First-principles data

Task: estimate the RPA@PBEsol//r²SCAN+rVV10 result for AlMe2Cl adsorbed on Si(100)-(2×1), with one NH2 and one H on each dimer, and every NH2 on the same side of the row (undissociated, 0.85 molecules/nm²) (remark: not checked against measurements; counts from the monomer, though the vapour can be largely dimers).
Answer: E_slab+ads − E_slab − E_ads,free -1.48 eV

Q: What does RPBE//rev-vdW-DF2 give for adsorbed MoO₂Cl₂ on Mo(110) with preadsorbed B at 23.2 atoms/nm² (surface cell area 1.12 nm²) (remark: the same calculation in rev-vdW-DF2 missed its lab check on clean surfaces)?
A: The chemisorption or physisorption energy (negative if bound) is -0.47 eV.

Task: estimate the r²SCAN+rVV10 result for HCHO on am-Al₂O₃ with a surface OH concentration of 7.2×10¹⁴ cm⁻² (undissociated, 0.90 molecules/nm²) (remark: not checked against measurements; one small patch, and a learned potential made the glass; the surface is metastable, as it has a lower form; at best metastable, as a reacted form is lower in r2SCAN+rVV10).
Answer: E_slab+ads − E_slab − E_ads,free -0.93 eV

Task: estimate the r²SCAN+rVV10 result for CO₂ precursor or reactant on an unpassivated monoclinic HfO₂(1̄11) surface (undissociated, 0.76 molecules/nm²).
Answer: E_slab+ads − E_slab − E_ads,free -1.44 eV

Q: What does RPBE-D3//r²SCAN+rVV10 give for SiH2(NEt2)2 adsorbed on amorphous SiO2 with 4.1 Si-CH3 per nm² (undissociated, 0.69 molecules/nm²) (remark: not checked against measurements; one small patch, and a learned potential made the glass)?
A: The E_slab+ads − E_slab − E_ads,free is -0.74 eV.

Q: What does r²SCAN+rVV10 give for XeF2 adsorbed on Ru(0001), with a full layer of H in fcc hollows (coverage 0.99 per nm², intact) (remark: not checked against measurements; at best metastable, as a reacted form is lower in r2SCAN+rVV10)?
A: The E_slab+ads − E_slab − E_ads,free is -0.31 eV.

Q: What does r²SCAN+rVV10 give for SiHMe3 adsorbed on bare anatase TiO2(101) (undissociated, 0.86 molecules/nm²) (remark: not checked against measurements)?
A: The E_slab+ads − E_slab − E_ads,free is -0.72 eV.